Calculations on SnTi<sub>3</sub>C<sub>2</sub>Se<sub>2</sub> [P3m1] with PBEsol yield a density of states within about 0.2 eV of the Fermi level of 0.391 states/eV per atom.
Calculations on U2Fe2Ga [P4/mbm] with PBEsol yield a density of states within about 0.2 eV of the Fermi level of 1.188 states/eV per atom, a shear modulus (Hill average) of 44.82 GPa, a Young's modulus (Hill average) of 123.7 GPa, an elastic constant C11 of 200.7 GPa, an elastic constant C12 of 165.7 GPa and an elastic constant C13 of 137.1 GPa.
With r²SCAN, we obtain for Mn<sub>5</sub>Fe [Cm] a density of states within about 0.2 eV of the Fermi level of 1.167 states/eV per atom.
Calculations on TaVNi<sub>6</sub> [Pmm2] ((010) in-plane biaxial strain of +3.6%, no out-of-plane cell relaxation) with PBEsol yield a density of states within about 0.2 eV of the Fermi level of 0.797 states/eV per atom, an energy relative to the unstrained cell of 46.36 meV/atom and a mean in-plane stress, positive in tension of 16.69 GPa.
With PBEsol, we obtain for VNi<sub>2</sub>Si [P2<sub>1</sub>/m] (at 10 GPa) a density of states within about 0.2 eV of the Fermi level of 0.671 states/eV per atom.
With PBEsol, we obtain for Ru<sub>3</sub>Si<sub>4</sub> [C2/m] (in the Ni<sub>3</sub>Si<sub>4</sub> lattice) a density of states within about 0.2 eV of the Fermi level of 0.376 states/eV per atom.
With r²SCAN+rVV10, we obtain for Hf<sub>3</sub>NiO [Cmcm] a density of states within about 0.2 eV of the Fermi level of 0.625 states/eV per atom.
Calculations on RuGe [C2/m] ([001] axis strained uniaxially by +2%) with LDA yield a density of states within about 0.2 eV of the Fermi level of 0.789 states/eV per atom.
Calculations on PdPtB [P2/m] (+1.5% (001) biaxial strain) with BLYP yield a density of states within about 0.2 eV of the Fermi level of 0.283 states/eV per atom.
Calculations on Nb<sub>2</sub>CoAl<sub>3</sub> [Cmmm] with LDA yield a density of states within about 0.2 eV of the Fermi level of 0.724 states/eV per atom, a spin polarisation near the Fermi level of -21.34 % and a largest spin moment on one atom of 0.486 μB.
Calculations on B20 CrSi ([110] axis strained uniaxially by -1.5%) with BEEF-vdW yield a density of states within about 0.2 eV of the Fermi level of 1.084 states/eV per atom, an energy relative to the unstrained cell of 2.857 meV/atom and a uniaxial stress, positive in tension of -4.953 GPa.
With HSE06, we obtain for Ca2Ni4AgSb3 [P-4m2] a density of states within about 0.2 eV of the Fermi level of 0.406 states/eV per atom.